Calculated properties

Task: estimate the r²SCAN result for YNb2Pd9 (P4/mmm, No. 123).
Answer: nearest neighbours (Nb–Pd) 2.73 Å, nearest neighbours (Pd–Pd) 2.77 Å and nearest neighbours (Y–Pd) 2.82 Å

Q: What does r²SCAN+rVV10 give for AgMgI3 (P-31m, No. 162)?
A: The nearest neighbours (Ag–I) is 2.74 Å and the nearest neighbours (Mg–I) is 2.93 Å.

Q: What does r²SCAN give for TiMoPd6 (Pmm2, No. 25)?
A: The nearest neighbours (Mo–Pd) is 2.70 Å, the nearest neighbours (Pd–Pd) is 2.70 Å and the nearest neighbours (Ti–Pd) is 2.72 Å.

Task: estimate the r²SCAN result for W3Al (Cmcm).
Answer: nearest neighbours (W–W) 2.68 Å and nearest neighbours (W–Al) 2.71 Å

Q: What does r²SCAN give for La2Pd4InAl3 (P-4m2)?
A: The nearest neighbours (Pd–Al) is 2.47 Å, the nearest neighbours (Pd–In) is 2.67 Å and the nearest neighbours (La–Pd) is 3.34 Å.

Task: estimate the r²SCAN result for V12Fe3Co (Pmmm, No. 47).
Answer: nearest neighbours (V–V) 2.30 Å, nearest neighbours (V–Fe) 2.58 Å and nearest neighbours (V–Co) 2.59 Å

Q: What does r²SCAN give for La2Cu2Ag (Cmmm, No. 65)?
A: The nearest neighbours (Cu–Cu) is 2.49 Å, the nearest neighbours (Cu–Ag) is 2.92 Å and the nearest neighbours (La–Cu) is 3.05 Å.

Task: estimate the r²SCAN+rVV10 result for Ta3TeI4Br3 (P3m1).
Answer: nearest neighbours (Ta–Br) 2.57 Å, nearest neighbours (Ta–Te) 2.70 Å and nearest neighbours (Ta–I) 2.88 Å

Task: estimate the r²SCAN result for Sc2RhAl3 (R-3m).
Answer: nearest neighbours (Rh–Al) 2.61 Å and nearest neighbours (Sc–Al) 3.03 Å

Q: What does r²SCAN+U+rVV10 give for Cs2CrBr2Cl4 (Fmmm, No. 69)?
A: The nearest neighbours (Cr–Cl) is 2.34 Å, the nearest neighbours (Cr–Br) is 2.49 Å and the nearest neighbours (Cs–Cl) is 3.49 Å.

Task: estimate the r²SCAN result for LaCo2Cu (R-3m, No. 166).
Answer: nearest neighbours (Co–Cu) 2.40 Å and nearest neighbours (La–Co) 2.67 Å

Task: estimate the r²SCAN+rVV10 result for In4GeS3 (Pmmn, No. 59).
Answer: nearest neighbours (In–S) 2.59 Å and nearest neighbours (In–Ge) 2.66 Å